Calculated properties

Task: estimate the r²SCAN+rVV10 result for a Cl atom (in Cl5Si2; bonded to Si; one of 4 alike) of reacted Si2Cl6 (split into Cl5Si2 (on Al) and Cl (on Al)) on bare Al(111) (coverage 0.91 per nm²) (remark: other products may be lower).
Answer: internuclear distance of the chlorine-silicon bond 2.03 angstrom and vertical position with respect to the top non-H surface atom prior to adsorption 5.8 angstrom

Q: What does r²SCAN+rVV10 give for a Cl atom (bonded to Si, and to In of the surface) of intact adsorbed SiMe3Cl on clean InP(110) surface (coverage 0.68 per nm²)?
A: The internuclear distance of the chlorine-silicon bond is 2.13 angstrom, the bond length between adsorbate Cl and surface In is 2.82 angstrom and the vertical position with respect to the top non-H surface atom prior to adsorption is 1.6 angstrom.

Task: estimate the r²SCAN+rVV10 result for a Cl atom (bonded to Si of the surface) of reacted BCl3 (split into BCl2 (on C and Si) and Cl (on Si)) on bare 4H-SiC(11-20) (coverage 0.93 per nm²) (remark: other products may be lower).
Answer: bond length between adsorbate Cl and surface Si 2.07 angstrom and vertical position with respect to the top non-H surface atom prior to adsorption 1.8 angstrom

Task: estimate the r²SCAN+rVV10 result for a surface Cl atom (bonded to Si of the adsorbate; 0.1 Å below the adsorbate-free surface's top heavy atom) beside reacted SiCl2 (turned into Cl3Si (with Cl from the slab, on Si)) on silicon (100) surface in the 2×1 reconstruction with one chlorine atom bonded to each dimer atom (coverage 0.85 per nm²) (remark: other products may be lower).
Answer: r(Cl_surf–Si_ads) 2.05 angstrom

Q: What does r²SCAN+rVV10 give for a Cl atom (in ClH3NSi; bonded to Si) of the adsorbed product of the step O-SiHCl2* + NH3 → O-SiHCl(NH2)* + HCl (earlier: SiHCl3 binds at O-H and loses Cl as HCl) on α-cristobalite SiO2(101) with 4.9 single silanols per nm² (coverage 0.61 per nm²) (remark: the product may have lower forms)?
A: The internuclear distance of the chlorine-silicon bond is 2.06 angstrom and the vertical position with respect to the top non-H surface atom prior to adsorption is 2.1 angstrom.